First-principles data

We ran HSE06 on orthorhombic VZn5 (Cmmm, No. 65) and found that its enthalpy of formation is 0.00 eV/atom. When rhombohedral LiMgP (R-3m, No. 166) is calculated with r2SCAN, the enthalpy of formation is -0.90 eV/atom.